Task: estimate the r2SCAN meta-GGA result for Pd2SnGe (No. 31).
Answer: ρλ along the worst axis 21.2 ×10⁻¹⁶ Ω m²

Q: What does r2SCAN meta-GGA give for Y4Pd3Ga16 (No. 123)?
A: The ρλ along the worst axis is 51.4 ×10⁻¹⁶ Ω m².

Task: estimate the r2SCAN meta-GGA result for BaPd2InSn (No. 129).
Answer: ρλ along the worst axis 50.4 ×10⁻¹⁶ Ω m²

Q: What does r2SCAN meta-GGA give for SrMg6Ag2 (No. 123)?
A: The ρλ along the worst axis is 18.0 ×10⁻¹⁶ Ω m².

Task: estimate the r2SCAN+rVV10 result for La6Bi2SbTe3 (No. 12).
Answer: ρλ along the worst axis 27.0 ×10⁻¹⁶ Ω m²

Task: estimate the r2SCAN meta-GGA result for Ag3Zn2Ga (No. 63).
Answer: ρλ along the worst axis 16.5 ×10⁻¹⁶ Ω m²

Q: What does r2SCAN meta-GGA give for Zr2Ti (No. 62)?
A: The ρλ along the worst axis is 26.8 ×10⁻¹⁶ Ω m².

Task: estimate the r2SCAN meta-GGA result for Ca2Ag3GaSn4 (No. 115).
Answer: ρλ along the worst axis 160 ×10⁻¹⁶ Ω m²

Task: estimate the r2SCAN meta-GGA result for Ba3Ag4Ge2 (C2/m).
Answer: ρλ along the worst axis 148 ×10⁻¹⁶ Ω m²

Task: estimate the r2SCAN meta-GGA result for Zr2Mn3Ge (No. 194).
Answer: ρλ along the worst axis 48.5 ×10⁻¹⁶ Ω m²

Q: What does r2SCAN meta-GGA give for LaTc2C2 (No. 70)?
A: The ρλ along the worst axis is 31.4 ×10⁻¹⁶ Ω m².

Q: What does r2SCAN meta-GGA give for Ta3Ni4 (No. 139)?
A: The ρλ along the worst axis is 27.2 ×10⁻¹⁶ Ω m².